At the DD-RSH-CAM level, As on O's site in tetragonal BaTiO3 (P4mm) (on the 1b site with 2 Ti neighbours at a mean 2.05 Å) (remark: the perfect host is probably unstable at 0 K; this charge state isn't settled) shows an As–O nearest-neighbour bond length for charge +7 of 1.74 Å and an As dopant offset from the lattice site at q = +7 of 1.69 Å. According to r²SCAN, As_i in ordered inverse spinel Zn2SnO4 (P4122) (remark: the guest may have taken a host atom's site) has an As–O nearest-neighbour bond length for charge +5 of 1.83 Å. At the DD-RSH-CAM level, As on F's site in rhombohedral YOF (R-3m) shows an As–O nearest-neighbour bond length for charge +6 of 1.81 Å, an As dopant offset from the lattice site at q = +6 of 2.06 Å, an As dopant offset from the lattice site at q = +4 of 2.18 Å and an As dopant offset from the lattice site at q = +2 of 2.08 Å.